Computed values

We ran r2SCAN with semicore states on an O atom (bonded to 2 In and 1 Ga at 1.85 to 2.20 Å) in a-InGaZnO4 at a low density of 5.24 g/cm³ (quenched, defect-free, sample ID 2) (remark: such values missed their lab check; a learned potential made the glass) and found that its ¹⁷O quadrupole coupling C_Q (eQV_zz/h) is 5.01 MHz.
When an O atom (bonded to 3 In and 1 Zn; 2.87 Å from the defect) at interstitial H (charge +1; as a hydroxyl; nearest metals Ga at 2.3 Å, Zn at 2.5 Å, In at 2.7 Å, Ga at 2.7 Å and Zn at 2.8 Å) in In-Ga-Zn oxide (amorphous, 2:1:1 metal atomic ratio) is calculated with HSE06 on r2SCAN geometries (remark: such values missed their lab check; a learned potential made the glass), the ¹⁷O quadrupole coupling C_Q (eQV_zz/h) is 2.64 MHz.